Calculated properties

At the harmonic transition-state theory on optB88-vdW//rev-vdW-DF2 level, the reaction Ta((CH3)3CN)(NH3)* → Ta((CH3)3CN)* + NH3* on N-terminated ε-TaN(10-11) (remark: the same calculation in rev-vdW-DF2 missed its lab check on barriers; the barrier may be too low, as DFT didn't follow the whole path) shows a lg(k$_{fwd}$/s⁻¹) at 200 °C of 6.8, a lg(k$_{fwd}$/s⁻¹) at 300 °C of 7.9, a lg(k$_{fwd}$/s⁻¹) at 400 °C of 8.7 and a log10 of the site-normalized backward rate constant in s⁻¹ at unit coverages, 300 °C of 5.6.
According to harmonic transition-state theory on optB88-vdW//rev-vdW-DF2, the formation of AlH$_{2}$* and N(CH$_{3}$)$_{3}$* from AlH$_{2}$(N(CH$_{3}$)$_{3}$)* on the (111)-oriented Ni surface (remark: the same calculation in rev-vdW-DF2 missed its lab check on barriers; only an estimate, as no saddle converged; a reactant or product has no intact minimum; further bonds break past the saddle) has a lg(k$_{fwd}$/s⁻¹) at 200 °C of 0.3, a lg(k$_{fwd}$/s⁻¹) at 300 °C of 2.3 and a lg(k$_{fwd}$/s⁻¹) at 400 °C of 3.7.
According to harmonic transition-state theory on rev-vdW-DF2, the reaction Al(dmap)(CH3)2* → Al(dmap)(CH3)* + CH3* on Al-terminated θ-CuAl2(001) (dmap: 1-dimethylamino-2-propoxide) (remark: this method missed its lab check on barriers) has a lg(k$_{fwd}$/s⁻¹) at 200 °C of 8.5, a lg(k$_{fwd}$/s⁻¹) at 300 °C of 9.1, a lg(k$_{fwd}$/s⁻¹) at 400 °C of 9.6, a log10 of the site-normalized backward rate constant in s⁻¹ at unit coverages, 300 °C of 7.3 and a log10 of the fraction of gas-phase collisions with the surface that lead to reaction at 300 °C of 0.0.
According to harmonic transition-state theory on rev-vdW-DF2, the reaction CH3NH2* → CH3* + NH2* on Si-terminated C54-TiSi2(111) (remark: this method missed its lab check on barriers) has a lg(k$_{fwd}$/s⁻¹) at 200 °C of -4.8, a lg(k$_{fwd}$/s⁻¹) at 300 °C of -1.5, a lg(k$_{fwd}$/s⁻¹) at 400 °C of 0.7, a log10 of the site-normalized backward rate constant in s⁻¹ at unit coverages, 300 °C of -8.4 and a log10 of the fraction of gas-phase collisions with the surface that lead to reaction at 300 °C of -11.7.
According to harmonic transition-state theory on optB88-vdW//rev-vdW-DF2, the reaction MoNF5* → MoF5* + N* on Mo/N-terminated β-Mo2N(001) (remark: the same calculation in rev-vdW-DF2 missed its lab check on barriers) has a lg(k$_{fwd}$/s⁻¹) at 200 °C of 5.3, a lg(k$_{fwd}$/s⁻¹) at 300 °C of 6.6, a lg(k$_{fwd}$/s⁻¹) at 400 °C of 7.4 and a log10 of the site-normalized backward rate constant in s⁻¹ at unit coverages, 300 °C of -5.3.
At the harmonic transition-state theory on rev-vdW-DF2 level, the reaction IrO3* → IrO2* + O* on Ir(211) (remark: this method missed its lab check on barriers) shows a lg(k$_{fwd}$/s⁻¹) at 200 °C of 9.1, a lg(k$_{fwd}$/s⁻¹) at 300 °C of 9.7, a lg(k$_{fwd}$/s⁻¹) at 400 °C of 10.2 and a log10 of the site-normalized backward rate constant in s⁻¹ at unit coverages, 300 °C of -1.8.
According to harmonic transition-state theory on r2SCAN+rVV10//rev-vdW-DF2, the reaction HCOOH* → COOH* + H* on Rh(111) (remark: the same calculation in rev-vdW-DF2 missed its lab check on barriers; the saddle is mainly another motion than the bond's breaking; the slab's lower magnetic state isn't used) has a lg(k$_{fwd}$/s⁻¹) at 200 °C of 8.8, a lg(k$_{fwd}$/s⁻¹) at 300 °C of 9.5, a lg(k$_{fwd}$/s⁻¹) at 400 °C of 9.9, a log10 of the site-normalized backward rate constant in s⁻¹ at unit coverages, 300 °C of 2.7 and a log10 of the fraction of gas-phase collisions with the surface that lead to reaction at 300 °C of 0.0.
At the harmonic transition-state theory on r2SCAN+rVV10//rev-vdW-DF2 level, the decomposition of chemisorbed or physisorbed Al(CH$_{3}$)$_{2}$BrCl to surface-bound Al(CH$_{3}$)$_{2}$Br and Cl on Al/Sc-terminated Al$_{3}$Sc(111) (remark: the same calculation in rev-vdW-DF2 missed its lab check on barriers) shows a lg(k$_{fwd}$/s⁻¹) at 200 °C of 10.2, a lg(k$_{fwd}$/s⁻¹) at 300 °C of 10.6, a lg(k$_{fwd}$/s⁻¹) at 400 °C of 10.8 and a log10 of the site-normalized backward rate constant in s⁻¹ at unit coverages, 300 °C of 7.8.